DFT results

| Formula | Case | Theory | Remark | Result |
|---|---|---|---|---|
| amorphous 4:2:3 indium-gallium-zinc oxide | O atom (neighbours Zn at 1.90 Å (which has 4 O), In at 2.13 Å (5 O), In at 2.15 Å (6 O); 2.57 Å from the defect) at interstitial H (charge -1; as H on metal; nearest metals Zn at 1.6 Å, In at 2.1 Å, In at 2.9 Å, In at 3.0 Å and In at 3.1 Å) | HSE06 on r²SCAN geometries | such values missed their lab check; a learned potential made the glass; usually not the lowest form at this charge | nuclear quadrupole coupling constant C_Q of ¹⁷O 4.76 MHz; η (EFG) 0.64 |
| melt-quenched amorphous InGaZnO4 (quench rate 3 K/ps) | O atom (bonded to 1 In and 3 Zn; 3.66 Å from the defect) at an O vacancy (charge +2; the missing O was bonded to 2 Ga and 2 Zn; nearest metals Ga at 2.1 Å, Zn at 2.2 Å, Zn at 2.3 Å, Ga at 2.3 Å and In at 3.4 Å) | HSE06 on r²SCAN geometries | such values missed their lab check; a learned potential made the glass | nuclear quadrupole coupling constant C_Q of ¹⁷O 1.47 MHz |
| amorphous In-Ga-Zn oxide (In:Ga:Zn = 2:3:1) | O atom (bonded to 2 Ga and 1 Zn at 1.84 to 1.94 Å), defect-free, quenched sample 1 | r²SCAN with semicore states | such values missed their lab check; a learned potential made the glass | nuclear quadrupole coupling constant C_Q of ¹⁷O 4.71 MHz |
| amorphous 2:1:1 indium-gallium-zinc oxide | O atom (bonded to 1 In, 1 Ga and 2 Zn at 1.88 to 2.27 Å), quenched sample no. 5, free of defects | HSE06 on r²SCAN geometries | such values missed their lab check; a learned potential made the glass | nuclear quadrupole coupling constant C_Q of ¹⁷O 2.06 MHz |
| amorphous 1:1:2 indium-gallium-zinc oxide | O atom (bonded to 1 In and 3 Zn; 3.32 Å from the defect) at an O vacancy (charge 0; the missing O was bonded to 1 Ga and 2 Zn; nearest metals Ga at 1.5 Å, Zn at 1.6 Å, Zn at 1.7 Å, Zn at 3.2 Å and Ga at 3.3 Å) | HSE06 on r²SCAN geometries | such values missed their lab check; a learned potential made the glass | nuclear quadrupole coupling constant C_Q of ¹⁷O -3.10 MHz |
| amorphous 1:2:1 indium-gallium-zinc oxide | O atom (of a hydroxyl; neighbours Zn at 1.92 Å (which has 4 O), Zn at 1.99 Å (5 O); H at 0.964 Å; 0.96 Å from the defect) at interstitial H (charge +1; as a hydroxyl; nearest metals Zn at 2.4 Å, Zn at 2.5 Å, Zn at 2.7 Å, Ga at 3.1 Å and Ga at 3.1 Å) | DFT (r2SCAN) | such values missed their lab check; a learned potential made the glass; the sign means little, as η is near 1 | nuclear quadrupole coupling constant C_Q of ¹⁷O 7.51 MHz; η (EFG) 0.85 |
| amorphous In-Zn oxide (In:Zn = 1:1) | O atom (bonded to 2 In and 2 Zn; 2.92 Å from the defect) at interstitial H (charge +1; as a hydroxyl; nearest metals Zn at 2.4 Å, In at 2.5 Å, Zn at 2.6 Å, In at 2.6 Å and In at 2.7 Å) | LAK on r²SCAN geometries | such values missed their lab check; a learned potential made the glass | nuclear quadrupole coupling constant C_Q of ¹⁷O 2.37 MHz |
| amorphous Ga2O3 | O atom (bonded to 3 Ga; 3.66 Å from the defect) at interstitial H (charge +1; as a hydroxyl; nearest metals Ga at 2.4 Å, Ga at 2.6 Å, Ga at 2.6 Å, Ga at 3.1 Å and Ga at 3.4 Å) | HSE06 on r²SCAN geometries | such values missed their lab check; a learned potential made the glass; includes a lasting rearrangement of the glass | nuclear quadrupole coupling constant C_Q of ¹⁷O 5.85 MHz |
| amorphous GaZnO_x (Ga/Zn = 5/1) | O atom (bonded to 3 Ga at 1.90 to 1.98 Å), quenched sample no. 2, free of defects | r²SCAN with semicore states | such values missed their lab check; a learned potential made the glass | nuclear quadrupole coupling constant C_Q of ¹⁷O 5.88 MHz |
| amorphous 2:1:3 indium-gallium-zinc oxide | O atom (bonded to 1 In, 1 Ga and 1 Zn; 3.37 Å from the defect) at an O vacancy (charge +2; the missing O was bonded to 2 In, 1 Ga and 1 Zn; nearest metals In at 2.4 Å, In at 2.5 Å, Zn at 2.6 Å, Ga at 2.8 Å and Zn at 2.9 Å) | LAK on r²SCAN geometries | such values missed their lab check; a learned potential made the glass | nuclear quadrupole coupling constant C_Q of ¹⁷O 4.17 MHz |
| amorphous 10:1:1 indium-gallium-zinc oxide | O atom (bonded to 3 In and 1 Ga; 3.51 Å from the defect) at interstitial H (charge +1; as a hydroxyl; nearest metals In at 2.6 Å, In at 2.6 Å, In at 3.0 Å, In at 3.1 Å and In at 3.2 Å) | DFT (r2SCAN) | such values missed their lab check; a learned potential made the glass; includes a lasting rearrangement of the glass | nuclear quadrupole coupling constant C_Q of ¹⁷O 3.56 MHz; η (EFG) 0.19 |
| amorphous 3:1:2 indium-gallium-zinc oxide | O atom (bonded to 1 Ga and 3 Zn; 2.75 Å from the defect) at interstitial H (charge +1; as a hydroxyl; nearest metals Zn at 2.3 Å, Ga at 2.4 Å, Zn at 2.7 Å, In at 2.8 Å and Ga at 2.9 Å) | HSE06 on r²SCAN geometries | such values missed their lab check; a learned potential made the glass | nuclear quadrupole coupling constant C_Q of ¹⁷O -2.42 MHz |
| amorphous 1:3:2 indium-gallium-zinc oxide | O atom (bonded to 1 Ga and 3 Zn at 1.90 to 2.02 Å), quenched sample no. 3, free of defects | HSE06 on r²SCAN geometries | such values missed their lab check; a learned potential made the glass | nuclear quadrupole coupling constant C_Q of ¹⁷O 3.07 MHz |
| amorphous In-Ga-Zn oxide (In:Ga:Zn = 3:2:1) | O atom (bonded to 2 Ga and 1 Zn; 2.49 Å from the defect) at an O vacancy holding two H (charge 0; as two H on metals; the missing O was bonded to 2 In, 1 Ga and 1 Zn; nearest metals Zn at 1.9 Å, Ga at 2.1 Å, In at 2.5 Å, In at 3.1 Å and In at 3.6 Å) | DFT (r2SCAN) | such values missed their lab check; a learned potential made the glass | nuclear quadrupole coupling constant C_Q of ¹⁷O 3.91 MHz; η (EFG) 0.33 |
| amorphous 2:1:2 indium-gallium-zinc oxide | O atom (bonded to 3 In and 1 Zn; to 3 In without the defect; 2.77 Å from the defect) at interstitial H (charge -1; as H on metal; nearest metals Zn at 1.8 Å, In at 1.9 Å, Zn at 2.4 Å, In at 3.3 Å and Zn at 3.4 Å) | LAK on r²SCAN geometries | such values missed their lab check; a learned potential made the glass; usually not the lowest form at this charge | nuclear quadrupole coupling constant C_Q of ¹⁷O -1.53 MHz |
| amorphous In-Ga oxide (In:Ga = 3:1) | O atom (bonded to 1 In and 2 Ga; to 2 In and 1 Ga without the defect; 2.91 Å from the defect) at interstitial H (charge -1; as a hydroxyl; nearest metals In at 2.6 Å, In at 2.6 Å, In at 2.7 Å, Ga at 2.8 Å and Ga at 2.9 Å) | LAK on r²SCAN geometries | such values missed their lab check; a learned potential made the glass; it may ionize in a larger cell; metals trap two of the electrons, and in HSE06 such forms are almost never as stable as charge +1 | nuclear quadrupole coupling constant C_Q of ¹⁷O 4.67 MHz |
| amorphous 5:1:6 indium-gallium-zinc oxide | O atom (bonded to 3 In and 1 Zn; 3.07 Å from the defect) at interstitial H (charge -1; as H on metal; nearest metals Zn at 1.7 Å, In at 2.0 Å, In at 2.8 Å, In at 3.0 Å and Zn at 3.1 Å) | HSE06 on r²SCAN geometries | such values missed their lab check; a learned potential made the glass; usually not the lowest form at this charge | nuclear quadrupole coupling constant C_Q of ¹⁷O 1.44 MHz |
| amorphous InGaO_x (In/Ga = 1/5) | O atom (bonded to 1 In and 2 Ga at 1.83 to 2.08 Å), quenched sample no. 1, free of defects | DFT (r2SCAN) | such values missed their lab check; a learned potential made the glass | nuclear quadrupole coupling constant C_Q of ¹⁷O 5.53 MHz; η (EFG) 0.43 |
| amorphous 2:2:1 indium-gallium-zinc oxide | O atom (bonded to 1 In and 2 Ga at 1.85 to 2.28 Å), quenched sample no. 7, free of defects | HSE06 on r²SCAN geometries | such values missed their lab check; a learned potential made the glass | nuclear quadrupole coupling constant C_Q of ¹⁷O 6.15 MHz |
| amorphous 4:1:1 indium-gallium-zinc oxide | O atom (bonded to 3 In and 1 Zn; 2.78 Å from the defect) at an O vacancy (charge 0; the missing O was bonded to 3 In and 1 Zn; nearest metals In at 1.9 Å, In at 2.0 Å, In at 2.4 Å, Zn at 2.7 Å and Ga at 3.6 Å) | LAK on r²SCAN geometries | such values missed their lab check; a learned potential made the glass; it may ionize in a larger cell | nuclear quadrupole coupling constant C_Q of ¹⁷O -3.43 MHz |
| amorphous 1:1:4 indium-gallium-zinc oxide | O atom (bonded to 4 Zn; to 3 Zn without the defect; 2.76 Å from the defect) at an O vacancy holding two H (charge +2; as one H on metal and a hydroxyl; the missing O was bonded to 4 Zn; nearest metals Zn at 2.0 Å, Zn at 2.3 Å, Zn at 2.3 Å, Zn at 2.3 Å and Zn at 3.5 Å) | HSE06 on r²SCAN geometries | such values missed their lab check; a learned potential made the glass | nuclear quadrupole coupling constant C_Q of ¹⁷O 3.37 MHz |
| In2O3 (amorphous) | O atom (bonded to 3 In; 2.85 Å from the defect) at interstitial H (charge -1; as a hydroxyl; nearest metals In at 2.3 Å, In at 2.6 Å, In at 2.7 Å, In at 2.8 Å and In at 3.0 Å) | DFT (r2SCAN) | such values missed their lab check; a learned potential made the glass; it may ionize in a larger cell; metals trap two of the electrons, and in HSE06 such forms are almost never as stable as charge +1; includes a lasting rearrangement of the glass | nuclear quadrupole coupling constant C_Q of ¹⁷O 5.70 MHz; η (EFG) 0.25 |
| amorphous InZnO_x (In/Zn = 1/3) | O atom (bonded to 1 In and 3 Zn; 3.20 Å from the defect) at an O vacancy (charge 0; the missing O was bonded to 2 In and 2 Zn; nearest metals Zn at 1.6 Å, Zn at 1.8 Å, In at 1.9 Å, In at 2.8 Å and Zn at 2.9 Å) | DFT (r2SCAN) | such values missed their lab check; a learned potential made the glass | nuclear quadrupole coupling constant C_Q of ¹⁷O -1.98 MHz; η (EFG) 0.51 |